Calculated properties

Compound, Symmetry, Case, Functional, Remark, Result
"one Rh atom on free-standing single-layer trigonal-prismatic (1H) MoS2 with one top-face S vacancy, at 6% biaxial tensile strain", -, -, RPBE on r2SCAN+rVV10 geometries, not checked against measurements; leaving the opening costs more, "penetration barrier from above, relative to the landing site 1.48 eV; permeation barrier through the sheet from the lower side, relative to the adsorption site where the atom lands 1.49 eV"
CoSi2, Fm-3m, Mg on Co's site, r2SCAN + defect scattering theory, not checked against measurements, specific residual resistivity (dilute limit) 12.4 μΩ cm per at.%
Ta(CH3)Cl4(a) → TaCl4(a) + CH3(a) at the Al-terminated Al3Ta(110) surface, -, -, harmonic transition-state theory on r2SCAN+rVV10//rev-vdW-DF2, the same calculation in rev-vdW-DF2 missed its lab check on barriers; the program warned about an electronic state, "log10 of the reverse rate constant in s⁻¹ at 300 °C, per site at unit coverages -1.0"
t-Hf0.5Zr0.5O2:Gd (P42/nmc) with 6.25% Gd on the cation sublattice and 1.56% charge-compensating V_O on the O sublattice, -, "film constrained in plane to the (111) net of the polar phase, biaxially strained by -1%, own lowest-energy orientation, alloy modeled by one Hf15Zr15Gd2O63 SQS", r²SCAN, "the same calculation in r2SCAN+rVV10 missed its lab check; the tetragonal cell is distorted, and is tetragonal only on average; functionals disagree widely", "mean strain-clamped static permittivity, electronic plus ionic 87.9; strain-clamped static relative permittivity normal to the film, c axis at about 55° to the normal 85.0; smallest principal value of εr^S (static) 22.7; intermediate principal component of the static permittivity tensor (clamped) 38.6; highest principal static relative permittivity at constant strain 202.4"
encounter complex of Ru(CO)3 and CH4 en route to the oxidative-addition product RuH(CH3)(CO)3 in the gas phase, -, singlet spin state, ωB97X-D3(BJ), -, entropy change from the isolated reactants at 298 K and 1 bar -140.9 J/(mol K); length of the additional Ru-H bond between the two reactants 2.05 angstrom; Mayer bond index of the additional Ru–H bond joining the two reactants 0.15; total Hirshfeld charge of the reactant 1 fragment -0.08 e
one Al interstitial in carbon-doped oxide (SiCOH) with a methyl-to-Si ratio of 1/3, -, "charge state q = +2, lowest-energy site per supercell, averaged over supercells", r²SCAN, this method missed its lab check; the glass is a bond-switching model, first-neighbour distance of the Al atom 1.83 angstrom
"hydroxylated m-HfO2(-111) surface (OH coverage: 2.3 nm⁻² terminal, 2.3 nm⁻² bridging)", -, "band of the skeletal bend at C bonded to two C and N (mixed with the Hf-N stretch of NH bonded to C and Hf; skeletal bend at Hf bonded to N and six O; the 4th highest in wavenumber of 4 such; one mode per cell) at the reacting site after the step OH* + aniline → NHPh* + H2O, 1.3 nm² supercell", PBEsol, "not checked against measurements; the product may have lower forms; less sure, as it couples to atoms that were held", IR intensity per cell with the field normal to the surface 4.0 km/mol
bare W(110), -, "reaction HfCp(NMe2)3 → Hf(C5H5)(NMe2)2* + NMe2* (HfCp(NMe2)3 = (cyclopentadienyl)tris(dimethylamido)hafnium) at a full inhibitor layer of C6H6 (bound by C6H6 → C6H5* + ½ H2; 2.7 per nm²), 1.48 nm² cell", rev-vdW-DF2//r2SCAN+rVV10, "not checked against measurements; from a constrained structure, not a true saddle; the inhibitors move aside, over an unknown barrier", "transition-state level, with the zero of energy at the separated reactants 2.30 eV; ETS − EIS, with the adsorbed state as initial state (IS) 3.08 eV; change in transition-state energy on inhibition, inhibited minus uninhibited, most favourable site on each surface 4.68 eV"
titanium rhodium boride Ti2Rh6B, Fm-3m, r²SCAN geometry, PBEsol + Boltzmann transport with a constant relaxation time, the same calculation in r2SCAN missed its lab check on Hall coefficients for a constant mean free path, ordinary Hall coefficient for ωcτ ≪ 1 at 295 K (RH < 0 for electrons) 3.10 ×10⁻¹⁰ m³/C
bare Co(0001), -, "F atom (bonded to Mo; F-Mo 1.86 Å) of intact adsorbed MoF6, coverage 1.19 per nm²", PBEsol ΔSCF on r2SCAN+rVV10 geometries, "not checked against measurements; at best metastable, as a reacted form is lower; a charge-transfer final state, so the main line may lie higher", F 1s CLS vs. Mo-bonded F in gas-phase MoF6 (WF of the adsorbate-free surface added) -4.49 eV
two-dimensional GeS monolayer with the SnS-type lattice, -, "at +2% biaxial strain, uniform polarization reversal at fixed lattice, s is the path length over all atoms", r2SCAN+rVV10, not checked against measurements, energy change from the start of the path to s = 0.22 Å 84.1 meV per 4-atom cell; energy change from the start of the path to s = 0.51 Å 452.1 meV per 4-atom cell; energy change from the start of the path to s = 0.76 Å 638.7 meV per 4-atom cell; energy change from the start of the path to s = 1.28 Å 279.4 meV per 4-atom cell; energy change from the start of the path to s = 1.62 Å 242.8 meV per 4-atom cell
m-zirconium oxide, -, "(H_i–H_i) defect complex, charge -1, spin 1/2, about C1 symmetry, nucleus: Zr with 7 O at 2.11 to 2.29 Å and 1 H at 2.40 Å, with the most spin", PBEsol on HSE06 geometries, "hardly checked against measurements for such a metal; this charge is never the stable one; the orbital term is left out, and may be large; the isotropic part lacks core polarization", anisotropic component (A∥ − A_iso)/2 of the ⁹¹Zr hyperfine tensor -8.60 MHz